Mg3Zn5O8 in P3m1, P3m1 order with 12% unlike pairs by PBEsol => energy measured from that of the P3m1 ordering with an unlike-pair fraction of 38% 3.023 meV atom⁻¹
GaAlP2 in P3m1, no. 156, P3m1 order with 25% unlike pairs by GFN1-xTB (tight binding) => energy measured from that of the P3m1 ordering with an unlike-pair fraction of 38% 8.602 meV atom⁻¹
Ga3Al5N8 in P3m1, no. 156, P3m1 order with 25% unlike pairs by PBEsol => energy measured from that of the P3m1 ordering with an unlike-pair fraction of 38% -0.768 meV atom⁻¹
MgZnSe2 in P3m1, no. 156, P3m1 order with 12% unlike pairs by PET-MAD-S 1.6+D3(BJ) (machine-learned potential) => energy measured from that of the P3m1 ordering with an unlike-pair fraction of 38% -4.582 meV atom⁻¹
HfSSe in P-3m1, no. 164, P-3m1 order with 12% unlike pairs by LDA (VWN) (remark: doubtful: it includes the strain energy of another functional's geometry) => energy measured from that of the P3m1 ordering with an unlike-pair fraction of 38% 2.575 meV atom⁻¹
CdHgTe2 in P3m1, no. 156, P3m1 order with 50% unlike pairs by SCAN (remark: doubtful: it includes the strain energy of another functional's geometry) => energy measured from that of the P3m1 ordering with an unlike-pair fraction of 38% 0.688 meV atom⁻¹
Zn2SSe in P6_3mc, no. 186 by PBEsol => energy measured from that of the P3m1 ordering with an unlike-pair fraction of 38% 0.140 meV atom⁻¹